Calculated properties

Experimentally, Ag (phase not stated) has a bulk modulus of 103.6 GPa (293 K, cubic, from single-crystal elastic constants). At the hybrid DFT (HSE06) level, hcp Ag (space group P63/mmc) shows a B0 of 88 GPa.